Calculated properties

Task: estimate the r²SCAN+rVV10 result for ScTiNi₄ (space group F4̄3m).
Answer: ΔHf -0.40 eV atom⁻¹

Task: estimate the N12 result for Pd₂PtCu (space group P4/mmm).
Answer: K0 188 GPa

Q: What does PET-OMAD-S (machine-learned potential) give for CaSrSb (space group I4/mmm)?
A: The ΔHf is -0.83 eV atom⁻¹.

Q: What does DFT-r2SCAN give for Sr₂CdBi₂ (space group Cmc2₁)?
A: The hole eff. mass (directional harmonic avg.) is 0.665 m0.

Task: estimate the PET-OMat-S (machine-learned potential) result for HfTi₂C₂N (space group P3m1).
Answer: average volume per atom 10.8 Å3/atom

Task: estimate the DFT-HSE06 result for Sr2Mg3O5 (space group Immm) (+0.8% uniaxial strain along [001]).
Answer: calculated band gap Eg 3.32 eV

Q: What does PBEsol+D3(BJ) give for MgCdHg₂Se₄ (space group I4̄2m) (+1.6% strain applied along the [100] axis) (remark: doubtful: the gap is so narrow that the bands may be crossed or inverted)?
A: The calculated band gap Eg is 0.12 eV.

Q: What does PET-OMAD-S (machine-learned potential) give for AlN (space group F-43m) (+3.6% shear strain between [001] and [110])?
A: The softest optical mode frequency at q = 0 (negative if unstable) is 635.9 cm^-1.